First-principles data

Compound  Space group  System  Functional  Remark  Result
CaCuBN  #129  neutral $\mathrm{Vac_{B}}$, supercell of 32 atoms  DFT-HSE06  -  density of states within about 0.4 eV of the Fermi energy 0.210 states/eV per atom
BiNiF$_6$  #148  $\mathrm{Cd_{Ni}}$, substituted fraction x = 1/4  r2SCAN+SOC  -  density of states within about 0.4 eV of the Fermi energy 0.148 states/eV per atom; maximum absolute local orbital moment 0.037 Bohr magnetons
Ca$_6$MoO$_8$  #139  $\mathrm{In_{Ca}}$, substituted fraction x = 1/12  DFT-HSE06  -  density of states within about 0.4 eV of the Fermi energy 0.118 states/eV per atom; spin polarization near E$_F$ 96.31 %; M$_{tot}$ per cell 5 Bohr magnetons; highest spin magnetic moment among all atomic sites 1.649 Bohr magnetons
NbW$_2$S$_3$Se$_3$  #156  neutral $\mathrm{Vac_{S}}$ (site 3 of 3), supercell of 36 atoms  rVV10  -  density of states within about 0.4 eV of the Fermi energy 0.320 states/eV per atom
TiV$_2$Sn  #131  $\mathrm{Nb_{Ti}}$, 12.5% Nb doping  DFT (LDA)  doubtful: the cells may differ in a second way, such as a distortion that only some of them made, so their differences needn't come from the stated change  density of states within about 0.4 eV of the Fermi energy 1.413 states/eV per atom
CaIn5O8  F-43m  Zn substituting for In (4-fold site), 1 in 20  DFT-PBEsol  doubtful: the k-mesh, or the interpolation on it, may be too coarse  density of states within about 0.4 eV of the Fermi energy 0.081 states/eV per atom
Sr$_2$Pt$_3$GaSi$_4$  #115  -  TM  -  density of states within about 0.4 eV of the Fermi energy 0.374 states/eV per atom
Sr$_2$Cu$_3$ZnSn$_4$  #21  $\mathrm{Bi_{Sn}}$ (site 1 of 3), substituted fraction x = 1/12  r2SCAN+SOC  -  density of states within about 0.4 eV of the Fermi energy 0.342 states/eV per atom
Pd$_2$AuBi$_4$  #166  -  DFT-HSE06  -  density of states within about 0.4 eV of the Fermi energy 0.335 states/eV per atom
V$_2$WMoSi$_8$  #10  $\mathrm{Ti_{V}}$ (site 2 of 2), substituted fraction x = 1/4  TM  -  density of states within about 0.4 eV of the Fermi energy 0.320 states/eV per atom
La2Ir3Ga  R-3m  -  optB88-vdW  -  density of states within about 0.4 eV of the Fermi energy 0.554 states/eV per atom
ScGeTe3  -  Se substituting for Te (next to 3 Ge and 3 Sc) in a sheet, 1 in 12  DFT-PBEsol  -  density of states within about 0.4 eV of the Fermi energy 0.450 states/eV per atom
Cu$_3$SbTe$_4$  #42  -  BLYP  -  density of states within about 0.4 eV of the Fermi energy 0.396 states/eV per atom
Ru$_4$Rh$_3$  #176  -  DFT-PBEsol  -  density of states within about 0.4 eV of the Fermi energy 1.026 states/eV per atom
AuNi$_5$Te$_8$  #119  $\mathrm{Zn_{Ni}}$ (4-fold site), substituted fraction x = 1/10  DFT-HSE06  -  density of states within about 0.4 eV of the Fermi energy 0.483 states/eV per atom
WMo$_2$CrN$_4$  #156  $\mathrm{Ti_{Cr}}$ (site 2 of 2), 25% Ti doping  DFT-PBEsol  -  density of states within about 0.4 eV of the Fermi energy 0.472 states/eV per atom
Ca$_2$Rh$_4$InGa$_3$  #21  -  DFT-r2SCAN  -  density of states within about 0.4 eV of the Fermi energy 0.386 states/eV per atom
Zr$_2$RuGa$_8$  #123  $\mathrm{In_{Ga}}$ (site 2 of 3), substituted fraction x = 1/32  DFT-HSE06  -  density of states within about 0.4 eV of the Fermi energy 0.317 states/eV per atom
cubic TaC  -  $\mathrm{Pd_{Ta}}$, substituted fraction x = 1/16  r2SCAN-L  -  density of states within about 0.4 eV of the Fermi energy 0.378 states/eV per atom
CrPd$_3$Au$_2$  #10  $\mathrm{Ag_{Pd}}$ (next to 6 Au, 2 Cr and 4 Pd), substituted fraction x = 1/12  DFT (LDA)  -  density of states within about 0.4 eV of the Fermi energy 0.814 states/eV per atom; M$_{tot}$ per cell 0.000 Bohr magnetons; highest spin magnetic moment among all atomic sites 3.150 Bohr magnetons
CaYNi2As2  P-3m1  -  DFT (LDA)  -  density of states within about 0.4 eV of the Fermi energy 0.560 states/eV per atom
Ti$_4$NbMo$_3$C$_4$  #160  -  HISS  -  density of states within about 0.4 eV of the Fermi energy 0.558 states/eV per atom
Ti$_4$O$_5$  #87  $\mathrm{Nb_{Ti}}$, substituted fraction x = 1/16  GFN1-xTB (tight binding)  -  density of states within about 0.4 eV of the Fermi energy 1.742 states/eV per atom
TaW$_3$Mo$_2$N$_6$  #8  neutral $\mathrm{Vac_{Mo}}$ (site 1 of 2), supercell of 36 atoms  DFT-r2SCAN  -  density of states within about 0.4 eV of the Fermi energy 0.369 states/eV per atom